First-principles data

With G₀W₀@r2SCAN (with r2SCAN's spin-orbit coupling added), we obtain for orthorhombic ZnHCl in No. 19 a calculated least direct gap by G0W0 with spin-orbit coupling of 7.19 eV and a calculated excess of the least direct gap over the band gap by G0W0 with spin-orbit coupling of 0.19 eV.

With a symmetry test for polarity (on r2SCAN's structure), we obtain for CuFe2InSe4 in I-42m an ideal switching field of 0.0 MV/cm.

With rev-vdW-DF2, we obtain for monoclinic NbBr<sub>2</sub>F in No. 12 a calculated band gap of 0.00 eV.

With r2SCAN, for the best-conducting or the mean polarisation, we obtain for orthorhombic Nb<sub>5</sub>N<sub>7</sub> in No. 71 an energy of the lowest plasmon for the best-conducting or the mean polarisation of 14.38 eV.